Computed values

r²SCAN+rVV10 predicts that Sr5Ta6O20 (P21, No. 4) has a weighted surface energy of the Wulff shape of 1.10 J/m^2, an area fraction of the dominant facet family in the Wulff shape of 49 % and a flatness of the Wulff polyhedron of 1.84.
r²SCAN predicts that double perovskite Sr2AlTaO6 (remark: with most of the surface rearranged) has a weighted surface energy of the Wulff shape of 1.47 J/m^2, a flatness of the Wulff polyhedron of 1, an elongation of the crystal's equilibrium form of 1, a Wulff crystal sphericity of 0.96 and a 5 nm particle formation energy of -3.237 eV/atom.
r²SCAN+rVV10 predicts that NaTiW3Si8N16 (P-6m2, No. 187) has a weighted surface energy of the Wulff shape of 0.92 J/m^2, an area fraction of the dominant facet family in the Wulff shape of 76 %, a flatness of the Wulff polyhedron of 6.76, an elongation of the crystal's equilibrium form of 1, a Wulff crystal sphericity of 0.55 and a 5 nm particle formation energy of -1.054 eV/atom.
r²SCAN+rVV10 predicts that HfGeTe (P4/nmm, No. 129) has a weighted surface energy of the Wulff shape of 0.62 J/m^2, an area fraction of the dominant facet family in the Wulff shape of 64 %, a flatness of the Wulff polyhedron of 3.75, an elongation of the crystal's equilibrium form of 1, a Wulff crystal sphericity of 0.70 and a 5 nm particle formation energy of -0.627 eV/atom.
r²SCAN+U gives NaNi2Al2Ge2SbO12 (P-1, No. 2) a weighted surface energy of the Wulff shape of 0.61 J/m^2, an area fraction of the dominant facet family in the Wulff shape of 69 %, a flatness of the Wulff polyhedron of 4.34, an elongation of the crystal's equilibrium form of 1.16, a Wulff crystal sphericity of 0.62 and a 5 nm particle formation energy of -2.047 eV/atom.
r²SCAN+rVV10 gives Sr4Bi3 (I-43d, No. 220) (face: (1 0 0)) (remark: with most of the surface rearranged) a weighted surface energy of the Wulff shape of 0.64 J/m^2, a flatness of the Wulff polyhedron of 1, an elongation of the crystal's equilibrium form of 1, a Wulff crystal sphericity of 0.98, a 5 nm particle formation energy of -0.917 eV/atom and an A({100})/A_total from the Wulff construction of 8 %.
r²SCAN+rVV10 predicts that InGa3Sb17 (P3m1, No. 156) has a weighted surface energy of the Wulff shape of 0.45 J/m^2, an area fraction of the dominant facet family in the Wulff shape of 33 %, a flatness of the Wulff polyhedron of 1.34, an elongation of the crystal's equilibrium form of 1, a Wulff crystal sphericity of 0.91 and a 5 nm particle formation energy of 0.092 eV/atom.
r²SCAN predicts that CsKBa5Nb8O26 (P4/mmm, No. 123) has a weighted surface energy of the Wulff shape of 0.35 J/m^2, an area fraction of the dominant facet family in the Wulff shape of 73 %, a flatness of the Wulff polyhedron of 4.91, an elongation of the crystal's equilibrium form of 1, a Wulff crystal sphericity of 0.62 and a 5 nm particle formation energy of -2.968 eV/atom.
r²SCAN gives Bi2O3 (Pa-3, No. 205) a weighted surface energy of the Wulff shape of 0.24 J/m^2, a flatness of the Wulff polyhedron of 1, an elongation of the crystal's equilibrium form of 1, a Wulff crystal sphericity of 0.93 and a 5 nm particle formation energy of -1.220 eV/atom.
r²SCAN+rVV10 predicts that ordered Cd0.75Zn0.25 (P63/mmc, No. 194) (face: (0 0 1)) (remark: with most of the surface rearranged) has a weighted surface energy of the Wulff shape of 0.68 J/m^2, an area fraction of the dominant facet family in the Wulff shape of 45 %, a flatness of the Wulff polyhedron of 1.56, an elongation of the crystal's equilibrium form of 1, a Wulff crystal sphericity of 0.91 and a 5 nm particle formation energy of 0.166 eV/atom.
r²SCAN+rVV10 gives RbCu9Sn4 (R-3m, No. 166) (remark: with most of the surface rearranged) a weighted surface energy of the Wulff shape of 0.74 J/m^2, an area fraction of the dominant facet family in the Wulff shape of 49 %, a flatness of the Wulff polyhedron of 1.78, an elongation of the crystal's equilibrium form of 1, a Wulff crystal sphericity of 0.86 and a 5 nm particle formation energy of 0.133 eV/atom.
r²SCAN gives AgB3O5 (P-62c, No. 190) a weighted surface energy of the Wulff shape of 0.19 J/m^2, an area fraction of the dominant facet family in the Wulff shape of 89 % and a flatness of the Wulff polyhedron of 1.
r²SCAN predicts that Zr4Si5Se (Cmcm, No. 63) has a weighted surface energy of the Wulff shape of 0.62 J/m^2, an area fraction of the dominant facet family in the Wulff shape of 73 %, a flatness of the Wulff polyhedron of 5.31, an elongation of the crystal's equilibrium form of 1.04, a Wulff crystal sphericity of 0.60 and a 5 nm particle formation energy of -0.801 eV/atom.
r²SCAN predicts that Mg3B2N4 (Ccce) (remark: with most of the surface rearranged) has a weighted surface energy of the Wulff shape of 0.85 J/m^2, an area fraction of the dominant facet family in the Wulff shape of 58 %, a flatness of the Wulff polyhedron of 1.21, an elongation of the crystal's equilibrium form of 1.38, a Wulff crystal sphericity of 0.85 and a 5 nm particle formation energy of -0.974 eV/atom.
r²SCAN predicts that ZrTiN2 (Fd-3m) has a weighted surface energy of the Wulff shape of 1.46 J/m^2, a flatness of the Wulff polyhedron of 1, an elongation of the crystal's equilibrium form of 1 and a 5 nm particle formation energy of -1.741 eV/atom.
r²SCAN gives T′-La2CuO4 (I4/mmm) a weighted surface energy of the Wulff shape of 0.95 J/m^2, a flatness of the Wulff polyhedron of 1.22, an elongation of the crystal's equilibrium form of 1, a Wulff crystal sphericity of 0.91 and a 5 nm particle formation energy of -2.762 eV/atom.
r²SCAN predicts that RHO-type zeolite SiO2 (Im-3m, No. 229) (remark: with most of the surface rearranged) has a weighted surface energy of the Wulff shape of 1.01 J/m^2, a flatness of the Wulff polyhedron of 1, an elongation of the crystal's equilibrium form of 1 and a 5 nm particle formation energy of -2.809 eV/atom. In experiments on SiO2 (amorphous), the mean surface energy is 0.26 J/m² (296 K, total surface energy (enthalpy), heat of solution).
r²SCAN predicts that ThCo3 (R-3m, No. 166) has a weighted surface energy of the Wulff shape of 1.56 J/m^2, an area fraction of the dominant facet family in the Wulff shape of 22 %, a flatness of the Wulff polyhedron of 1.2, an elongation of the crystal's equilibrium form of 1, a Wulff crystal sphericity of 0.95 and a 5 nm particle formation energy of 0.142 eV/atom.
r²SCAN predicts that K2BeSiS4 (C2/c, No. 15) has a weighted surface energy of the Wulff shape of 0.29 J/m^2, an area fraction of the dominant facet family in the Wulff shape of 19 %, a flatness of the Wulff polyhedron of 1.44, an elongation of the crystal's equilibrium form of 1.09, a Wulff crystal sphericity of 0.90 and a 5 nm particle formation energy of -1.204 eV/atom.
r²SCAN+rVV10 gives CsScTe4 (C2/m, No. 12) a weighted surface energy of the Wulff shape of 0.26 J/m^2, an area fraction of the dominant facet family in the Wulff shape of 30 %, a flatness of the Wulff polyhedron of 1.67, an elongation of the crystal's equilibrium form of 1.17, a Wulff crystal sphericity of 0.87 and a 5 nm particle formation energy of -0.856 eV/atom.
r²SCAN gives La7O7(O2)4 (Cm) a weighted surface energy of the Wulff shape of 0.47 J/m^2, an area fraction of the dominant facet family in the Wulff shape of 57 %, a flatness of the Wulff polyhedron of 2.58, an elongation of the crystal's equilibrium form of 1.22, a Wulff crystal sphericity of 0.72 and a 5 nm particle formation energy of -2.876 eV/atom.
r²SCAN+rVV10 gives KNa2Sc4Cu5Sn5 (P3m1, No. 156) a weighted surface energy of the Wulff shape of 0.38 J/m^2, an area fraction of the dominant facet family in the Wulff shape of 75 %, a flatness of the Wulff polyhedron of 5.65, an elongation of the crystal's equilibrium form of 1, a Wulff crystal sphericity of 0.58 and a 5 nm particle formation energy of -0.307 eV/atom.
r²SCAN predicts that K2Zn13Te14 (P-4m2) has a weighted surface energy of the Wulff shape of 0.22 J/m^2, an area fraction of the dominant facet family in the Wulff shape of 53 %, a flatness of the Wulff polyhedron of 2.35, an elongation of the crystal's equilibrium form of 1, a Wulff crystal sphericity of 0.76 and a 5 nm particle formation energy of -0.560 eV/atom.
r²SCAN+rVV10 gives CsMo35Sb14P28 (P-6, No. 174) a weighted surface energy of the Wulff shape of 0.38 J/m^2, an area fraction of the dominant facet family in the Wulff shape of 85 %, a flatness of the Wulff polyhedron of 10.53, an elongation of the crystal's equilibrium form of 1 and a Wulff crystal sphericity of 0.43.
r²SCAN predicts that NaMn5Ir4As (P4/nmm) has a weighted surface energy of the Wulff shape of 0.60 J/m^2, an area fraction of the dominant facet family in the Wulff shape of 80 %, a flatness of the Wulff polyhedron of 7.33, an elongation of the crystal's equilibrium form of 1, a Wulff crystal sphericity of 0.51 and a 5 nm particle formation energy of -0.372 eV/atom.
r²SCAN gives CsSr2LaRu8As8 (P4/mmm, No. 123) a weighted surface energy of the Wulff shape of 0.68 J/m^2, an area fraction of the dominant facet family in the Wulff shape of 62 %, a flatness of the Wulff polyhedron of 3.74, an elongation of the crystal's equilibrium form of 1, a Wulff crystal sphericity of 0.71 and a 5 nm particle formation energy of -0.573 eV/atom.
r²SCAN predicts that TiV7O16 (Pm) has a weighted surface energy of the Wulff shape of 0.77 J/m^2, an area fraction of the dominant facet family in the Wulff shape of 40 %, a flatness of the Wulff polyhedron of 1.07, an elongation of the crystal's equilibrium form of 1.17, a Wulff crystal sphericity of 0.85 and a 5 nm particle formation energy of -2.637 eV/atom.
r²SCAN gives Mn4Al5Sn (P4/nmm, No. 129) a weighted surface energy of the Wulff shape of 0.68 J/m^2, an area fraction of the dominant facet family in the Wulff shape of 68 %, a flatness of the Wulff polyhedron of 4.19, an elongation of the crystal's equilibrium form of 1, a Wulff crystal sphericity of 0.67 and a 5 nm particle formation energy of -0.094 eV/atom.
r²SCAN predicts that GdBiO3 (P21/m, No. 11) has a weighted surface energy of the Wulff shape of 0.54 J/m^2, an area fraction of the dominant facet family in the Wulff shape of 33 %, a flatness of the Wulff polyhedron of 1.29, an elongation of the crystal's equilibrium form of 1.23, a Wulff crystal sphericity of 0.87 and a 5 nm particle formation energy of -2.426 eV/atom.
r²SCAN predicts that ordered Cs0.5Na0.5Sr3Nb8O16 (Pm, No. 6) has a weighted surface energy of the Wulff shape of 0.64 J/m^2, an area fraction of the dominant facet family in the Wulff shape of 71 %, a flatness of the Wulff polyhedron of 4.68, an elongation of the crystal's equilibrium form of 1.03, a Wulff crystal sphericity of 0.62 and a 5 nm particle formation energy of -2.693 eV/atom.
r²SCAN gives KZr2TiN4 (R-3m) a weighted surface energy of the Wulff shape of 0.89 J/m^2, an area fraction of the dominant facet family in the Wulff shape of 70 %, a flatness of the Wulff polyhedron of 1.64, an elongation of the crystal's equilibrium form of 1, a Wulff crystal sphericity of 0.81 and a 5 nm particle formation energy of -1.457 eV/atom.
r²SCAN+rVV10 gives CoTa2F12·2H2O (P-1, No. 2) a weighted surface energy of the Wulff shape of 0.22 J/m^2, an area fraction of the dominant facet family in the Wulff shape of 32 %, a flatness of the Wulff polyhedron of 1.26, an elongation of the crystal's equilibrium form of 1.03 and a 5 nm particle formation energy of -2.628 eV/atom.